DFT results

1. o-Hf0.5Zr0.5O2(100) on a-SiO2, Zr atom (bonded to 6 O at 2.08 to 2.45 Å and 1 F at 2.16 Å; bonded to the added F; 1.8 Å into the orthorhombic Hf0.5Zr0.5O2 from the interface) at an O vacancy with added F (charge -1; 0.7 Å into the orthorhombic Hf0.5Zr0.5O2 from the interface) in a stack: HSE06 ΔSCF (remark: atoms' shifts narrowly missed their lab check; one small model of the interface; the alloy is an ordered stand-in) XPS binding-energy shift of Zr 3d from the same atom's defect-free value -2.19 eV
2. Ga3AlP4 in P-43m, interstitial Ag, an ordered alloy, with the pure elements as reservoirs: DFT-HSE06 (remark: a lower state may be missing; not checked against measurements) formation energy for EF in the middle of the band gap 2.46 eV, lowest-formation-energy charge state at midgap 1 e, defect formation energy at the valence band maximum (q = +1) 1.31 eV, defect formation energy at the valence band maximum (q = -1) 5.18 eV